Computed values

formula; system; method; remark; result
amorphous InGaZnO4 of low density (4.75 g/cm³); O atom (bonded to 1 Ga and 3 Zn at 1.86 to 2.05 Å), defect-free, quenched sample 5; HSE06 on r2SCAN geometries; "such values missed their lab check; a learned potential made the glass"; ¹⁷O quadrupolar coupling constant C_Q -2.90 MHz
reaction CHC* → CH* + C* on Si-terminated HfSi(210) (axes b < c < a); -; optB88-vdW//rev-vdW-DF2; "not checked against measurements; the surface itself rearranges"; ΔE of reaction with adsorbates at infinite separation 0.37 eV